Calculated properties

| Compound | Symmetry | System | Method | Remark | Result |
|---|---|---|---|---|---|
| Cu₂GaSi | P4/mmm, #123 | - | PBEsol | doubtful | mean Fermi velocity 8.936 10⁵ m/s |
| In2SnPb | I-4m2 | +2% uniaxial strain along [010], other dimensions held | PBEsol | doubtful | mean Fermi velocity 9.701 10⁵ m/s |
| AuIn | I4₁/amd, #141 | - | WC | doubtful | mean Fermi velocity 9.795 10⁵ m/s |
| ZrPdGa | P-6m2 | on the lattice of NbPdGa | r²SCAN+SOC | - | mean Fermi velocity 5.435 10⁵ m/s |
| ZrPdAuSn | F-43m, #216 | at the lattice parameters of ZrPdCuSn | WC | doubtful | mean Fermi velocity 6.513 10⁵ m/s |
| TaZnSi₂ | P4/mmm, #123 | - | HSE06 | doubtful | mean Fermi velocity 6.083 10⁵ m/s |
| LaTiPd₂ | P4/mmm, #123 | at the lattice parameters of LaScPd₂ | PBEsol | doubtful | mean Fermi velocity 3.089 10⁵ m/s |
| AgIn2Sn | P4mm | - | PBEsol | doubtful | mean Fermi velocity 8.666 10⁵ m/s |
| La₂YCd | P4/mmm, #123 | - | PBEsol | - | mean Fermi velocity 2.851 10⁵ m/s; shear modulus (Hill average) 21.26 GPa; Young's modulus (Hill average) 54.54 GPa; elastic constant C11 66.59 GPa; elastic constant C12 18.36 GPa; elastic constant C13 36.11 GPa |
| SrNi2Cd | R-3m | - | HSE06 | doubtful | mean Fermi velocity 6.858 10⁵ m/s |
| YGaSi₂ | P4/mmm, #123 | - | PBEsol+SOC | doubtful | mean Fermi velocity 7.299 10⁵ m/s |
| NiCu₂Zn | P4/mmm, #123 | - | PBEsol | doubtful | mean Fermi velocity 6.345 10⁵ m/s |